First-principles data

Crystal	Symmetry	Case	experiment	Theory	Remark	Result
hydroxylated bixbyite In2O3(111), with 3.4 bridging OH per nm²	-	reaction O-H* + MgCp2 → O-Mg(C5H5)* + CpH (first ligand exchange), 1.78 nm² cell	-	r²SCAN+rVV10	not checked against measurements	adsorption energy of the reactant before it reacts (negative values mean binding) -1.71 eV; net reaction energy including product desorption, from separated reactants to separated products -0.95 eV; ΔE_rxn from the separated reactants to the adsorbed products, prior to desorption -1.60 eV; energy of desorption of the gaseous product 0.65 eV
Al-terminated θ-CuAl₂(001)/N-terminated TaN(0001) (WC type) coincidence interface with Ru on the Cu site	-	1 solute per 1.08 nm², 3:15 surface unit cell match, twist angle 15°, TaN strain 0.1% and -3.7%	-	PBEsol	the same calculation in r2SCAN missed its lab check; an idealized interface, with no sites tried inside the TaN; the fracture surfaces are metastable; the conductor would break within itself first	Rice-Wang change in work of separation per solute atom, solute on the CuAl₂ fracture surface (negative if embrittling) -0.24 eV
reaction Ir(MeCp)(cod)* → Ir(cyclo[C(CH2)CHCHCHCH])(cod)* + H* on Ir(211) precovered with 5.5 H per nm²	-	1.82 nm² cell, cod: 1,5-cyclooctadiene	-	r²SCAN+rVV10//rev-vdW-DF2	the same calculation in rev-vdW-DF2 missed its lab check on clean surfaces' barriers; the barrier may be far too high, as the path may not begin at the reactant's lowest pose; any barrier to entering the layer is left out	Ea,app (from the gas-phase reactant) -3.03 eV
tetragonal rutile tin(IV) oxide	-	S incorporated on the O sublattice, net spin moment: 1 μB for charge +5, 0 μB for charge +4	-	HISS	one charge is never the lowest (negative U); the same atoms are lower as another defect; it has rearranged away from the named sites; an unsure charge correction; such barriers missed their lab check, and real ones can be far lower	classical thermal barrier for electron capture from the 1D configuration-coordinate model, starting charge state +5 0.33 eV; Marcus electron-capture barrier, q = +5 0.24 eV; classical hole capture barrier at charge +4 from the configuration coordinate diagram 0.04 eV; Marcus barrier for hole capture in charge state +4 0.05 eV
ferroelectric o-phase (Pca21) Hf₀.₅Zr₀.₅O₂ (001) layer between two grounded O-terminated RuO₂ (100) contacts	-	8 cation planes thick, ordered alloy, rutile RuO2 strained to fit the film, abrupt single-domain model, polarization counted from cubic fluorite, with 1 O added for each outermost cation at its top interface, polarized away from the top interface	-	TASK on r²SCAN+rVV10 geometries	not checked against measurements; sensitive to spin	Ez in the film (+z along the out-of-plane polarization) -11.2 MV/cm
amorphous indium-gallium oxide (2:1 In:Ga)	-	O atom (neighbours Ga at 2.07 Å (which has 5 O), In at 2.15 Å (6 O), In at 2.23 Å (5 O), In at 2.30 Å (6 O)), defect-free, melt-quenched sample 5	-	LAK ΔSCF on r²SCAN geometries	not checked against measurements; a learned potential made the glass	O 1s core-level binding energy shift relative to the O average in the defect-free film 0.20 eV
aluminum cluster (n = 6) on a bare TiC(100) substrate	-	most stable cluster geometry obtained, surface reaction not included	-	PBEsol	the same calculation in r2SCAN+rVV10 missed its lab check; a much lower form may have been missed; a larger cell may hold a lower, longer shape	energy cost of splitting off one atom as an isolated adatom 1.65 eV
Pt	Fm-3m	(311) surface, 15.4 Å slab, relaxed in the 1×1 cell, cut between atomic planes 1.19 Å apart	Pt (fcc, Fm-3m): work function = 5.65 eV (polycrystal)	r2SCAN	a lower, probably false magnetic state was set aside	work function 5.61 eV
substitutional tungsten (W_Ga) with additional fluorine near the a-HfO₂/a-InGaZnO₄ heterointerface	-	2.8 Å into the a-InGaZnO₄ from interface 1	-	HSE06	one site in one model; a lower state of another sort isn't counted; its depth differs with its charge; not checked against measurements	passivation reaction energy referenced to F₂ molecules, with the Fermi level at mid-gap of amorphous InGaZnO₄ (negative = exothermic) -1.94 eV; passivation reaction energy with HF as source and 1/2 H₂ as by-product, EF at mid-gap of amorphous InGaZnO₄ (negative if exothermic) 0.97 eV
hydroxylated monoclinic HfO₂(1̄11) surface bearing 2.3 terminal OH and 2.3 bridging OH per nm²	-	reaction O-H* + GeF4 → O-GeF3* + HF (first ligand exchange), 1.31 nm² surface cell	-	r²SCAN+rVV10	this method missed its lab check on barriers; other bonds change too	energy barrier relative to the adsorbed reactants 1.23 eV; overall barrier Eb (biggest climb from any state to a downstream state, up to and including desorption) 1.36 eV
Mg3CdTe4	P-43m	P on Mg's site, an ordered alloy	-	HSE06	-	shortest P–Te bond length, q = +2 2.61 Å; Δr(P) from the lattice site, q = +2 0.02 Å; shortest P–Te bond length, q = 0 2.70 Å; Δr(P) from the lattice site, q = 0 0.57 Å; shortest P–Te bond length, q = -1 2.65 Å; Δr(P) from the lattice site, q = -1 1.06 Å
CH₃N(CH₃)CH₂CHNCH₃ adspecies on the Al termination of NiAl(100)	-	-	-	detailed balance with unit sticking on RPBE//rev-vdW-DF2	the same calculation in rev-vdW-DF2 missed its lab check on binding energies	log10(k_des/s⁻¹) at 200 °C 2.4; log10(k_des/s⁻¹) at 300 °C 5.6; log10(k_des/s⁻¹) at 400 °C 7.7
amorphous gallium-zinc oxide (5:1 Ga:Zn)	-	Ga atom (bonded to 5 O at 1.90 to 1.95 Å), defect-free, melt-quenched sample 5	-	r²SCAN with semicore states	such values missed their lab check; a learned potential made the glass	⁷¹Ga NMR quadrupolar coupling parameter C_Q 19.6 MHz
Pd at the (213̄1) twin interface of hcp Ru	-	solute on the Ru site 2.1 Å away from the interface plane, boundary area of 0.93 nm² per solute atom	-	r2SCAN	this method missed its lab check	E_seg vs. substitutional solute in bulk Ru (E_seg < 0: segregation favored) -0.14 eV
SiO₂/Si(110)	-	Si dangling bond (backed by three Si, a centre of the Pb family) near the interface, 0.8 Å into the Si from interface 2, total charge 0, reaction: Si• + H2 → Si-H + H	-	RPBE	one path at one site in one model; the same calculation in HSE06 missed its lab check	ΔE(∞), reactants and products each at infinite separation 1.48 eV
gaseous CuO	-	name: copper monoxide	-	binary-encounter-Bethe (BEB) theory on G0W0 levels//ωB97X-D3(BJ)	not checked against measurements	electron-impact TICS at 10 eV 0.0374 Å²; electron-impact TICS at 12 eV 0.310 Å²; electron-impact TICS at 15 eV 0.986 Å²; electron-impact TICS at 20 eV 1.99 Å²; electron-impact TICS at 30 eV 3.36 Å²; electron-impact TICS at 50 eV 4.79 Å²
initially clean W(110) surface with Cl at a coverage of 14.2 × 10¹⁴ cm⁻²	-	recoil ejection of Cl from the surface, one trajectory with 4.749 eV imparted along the outward normal to the topmost atom, Cl, held to the surface by 1 Cl-W bond, 0.85 nm² surface cell at 0 K	-	r²SCAN molecular dynamics	-	peak pull-back force F_max(Cl) 2.41 eV/Å; height of the Cl atom above its initial position when the force peaks 0.77 Å; θ_exit (from the surface normal, as the Cl comes clear) 34 °; E∥ of Cl as it clears the surface 0.28 eV; kinetic energy of the substrate when Cl clears the surface 0.56 eV; maximum displacement magnitude among slab atoms when the Cl recoil has just cleared the surface 0.54 Å
SiHCl₃* → SiHCl₂* + Cl* on Ru/Si-terminated CsCl-type RuSi(110) with 14.4 Si/nm² preadsorbed	-	0.97 nm² surface supercell	-	optB88-vdW//rev-vdW-DF2	the same calculation in rev-vdW-DF2 missed its lab check on clean surfaces' barriers; the surface itself rearranges	ETS − EIS, with the adsorbed reactant as initial state 0.73 eV; transition-state energy relative to the separately adsorbed products 1.41 eV; Ea,app (from the gas-phase reactant) 0.20 eV
amorphous phase of Ta₃N₅	-	one Ar atom, at one cell's bottleneck, in a ring of 5 Ta and 5 N atoms, centred 1.58 Å from the nearest atom of the undisturbed glass, closest contact Ar to N 2.49 Å	-	r²SCAN+rVV10	a learned potential made the glass; bonds of the glass change; a lower path may be missing	length of the diffusive jump over the energy barrier 5.3 Å; max net atomic shift over the hop (glass atoms only) 2.0 Å; diffusion barrier of that individual hop from its less stable site, with coarser settings 0.99 eV; hopping barrier for that one jump from its deeper minimum, using coarser settings 5.49 eV
ZrSi2	Cmcm	free-standing 0.93 nm diameter [100] nanowire, 15 atoms per repeat, as Zr5Si10, 300 K, current along the wire	-	RPBE on rescaled r²SCAN geometries	not checked against measurements; partly reconstructed from the ideal cut; its moments gain little, and may vanish with more k-points; very sensitive to the Fermi level	G_ball 2.15 G₀; Sharvin conductance per unit cross section GSh/A 0.241 ×10¹⁵ S/m²; ballistic G/A as a fraction of the bulk value 0.707; conductivity normalised by its bulk value at the same constant τ 0.387; majority-spin ballistic conductance fraction G_maj/(G_maj + G_min) 65 %
dititanium nitride	P4₂/mnm, No. 136	I interstitial defect, ground-state site, I next to 8 Ti and 3 N, Ti/N displaced from lattice positions	-	r2SCAN	-	nearest I–Ti separation 2.41 Å; nearest I–N separation 2.80 Å; I offset from the closest perfect-lattice Ti position (a vacancy) 1.73 Å; distance from I to the nearest N vacancy 2.2 Å
molybdenum mononitride	Pnma, No. 62	vacancy-mediated migration of Na, Mo-site substitution plus Mo vacancy, b < c < a cell convention	-	optB86b-vdW on r²SCAN geometries	not checked against measurements; the perfect host can distort, which makes this less sure; a structure wasn't relaxed in its final electronic state; activation energies built on it missed their lab check	diffusion barrier along [010] 2.83 eV; upper estimate of the hopping barrier for two-dimensional migration within the (100) plane 3.09 eV; upper bound on the migration barrier for three-dimensional diffusion 3.48 eV; maximum saddle-point energy of the dopant-moving jumps, with the lowest dopant–vacancy pair as zero 1.29 eV
rock salt AlN with Li on 2.08% of the cation sites and Ti on 4.17% of the cation sites	-	stress-free, one quasi-random Al45Ti2LiN48 cell	-	HSE06 on r²SCAN+rVV10 geometries	this method missed its lab check	calculated Eg (counting any defect levels) 2.37 eV
metallic silver	Fm3̄m, No. 225	unsupported (111) film with a thickness of 1.19 nm, made, slab of 5 atomic layers, ordered O adlayer (6.9 atoms/nm²) on the top surface, 300 K, transport along [101̄]	-	r2SCAN	not checked against measurements; magnetic here, unlike the bulk, perhaps spuriously	width-normalised Sharvin conductance GSh/W 9.13 G₀/nm; Sharvin conductance per unit cross section GSh/A 0.597 ×10¹⁵ S/m²; ballistic G/A as a fraction of the bulk value 0.658; conductivity normalised by its bulk value at the same constant τ 0.463; majority-spin ballistic conductance fraction G_maj/(G_maj + G_min) 53 %; ballistic conductance relative to the clean film along the same crystal direction 0.647